HSE06 hybrid DFT gives TiNb₂ (Cmcm) ((100)-plane biaxial strain: +2%) a V/N of 17.8 A^3/atom.
When unstrained Ag2Se (P212121) is measured, the hole mass is 0.54 m_e. r2SCAN meta-GGA predicts that silver selenide (Cmcm) (cell parameters taken from Ag₂S) (remark: doubtful) has a directionally averaged hole effective mass (harmonic mean) of 0.460 m_0.
GGA-PBEsol predicts that Y4Pd3Pt (P4/mmm) has a ΔE_f of -0.95 eV atom⁻¹.
r2SCAN meta-GGA gives SrVAsO₆ (P312) (remark: doubtful) a directionally averaged hole effective mass (harmonic mean) of 6.564 m_0.
GGA-PBEsol predicts that ordered Cs₀.₅Na₂Li₀.₅Bi (P3m1) has a ΔE_f of -0.37 eV atom⁻¹.
r2SCAN meta-GGA predicts that MgHg4S5 (P3m1) (P3m1 order with 10% unlike pairs) has a V/N of 25.5 A^3/atom.
HSE06 hybrid DFT predicts that ordered K₂Au₂Sn₀.₅Ge₀.₅ (C2) has a computed electronic band gap of 0.00 eV.
r2SCAN meta-GGA gives SrIr₂In₉ (P6/mmm) ((112̄0)-plane biaxial strain: +2.4%) a cell length a of 9.053 Å, a lattice constant c of 4.357 Å, a ρ of 8.269 g/cm^3, an average distance from each atom to its closest neighbor of 2.861 Å, a shortest bond length from Sr to its first coordination sphere of 3.827 Å and a distance from strontium to the furthest atom in its first coordination sphere of 4.527 Å.
GGA-PBEsol predicts that hafnium diarsenide (Pnma) has a ΔE_f of -0.82 eV atom⁻¹.
GW (G0W0@r2SCAN) predicts that ordered Ga₀.₅Al₀.₅As (P3m1) has a computed minimum direct band gap of 1.809 eV.
rev-vdW-DF2 gives H₅NCl₂ (Imm2) ([010]–[001] shear strain: +3.6%) an energy difference ΔE with respect to the unstrained lattice of 0.155 meV/atom and a τ_shear of 0.091 GPa.
GGA-PBEsol predicts that ordered LiTaSe₁.₅S₀.₅ (P3m1) has a CBM effective mass of 0.44 m_0.